DFT results

Calculations on Hg6SeSTe4 (Cm) with SCAN (remark: doubtful: it includes the strain energy of another functional's geometry) yield a mixing energy relative to Hg3SeTe2 and Hg3STe2 in the Cm structure of 0.619 meV per atom.